compound & system & functional & remark & nearest-neighbour distance from the molecule's Hf to inhibitor O [Å] & z(Hf, precursor) − z(top heavy atom, undisturbed layer) [Å] & net charge of the adsorbed molecule by Bader charge analysis [e] \\
\hline
clean (0001) facet of Ru & tetrakis(dimethylamido)hafnium adsorbed on a full inhibitor layer of benzaldehyde (bound by benzaldehyde → C7H5O* + ½ H2; 2.5 per nm²), less one molecule per cell,, slab cell with a surface area of 1.57 nm² & r2SCAN+rVV10 & the inhibitors move aside, over an unknown barrier & 2.26 & 3.0 & 0.17 \\
amorphous Si3N4 with 4.3 NH2 and 4.3 NH per nm² & tetraisopropoxohafnium adsorbed on a full inhibitor layer of acetylacetone (enol) (bound by Hacac + NH2* → C5H7O2* + NH3; 3.4 per nm²), 1.16 nm² cell & r2SCAN+rVV10 & crowded by its periodic images; one patch of a glass that a learned potential made; the slab has a lower form & 2.23 & 1.8 & -0.03 \\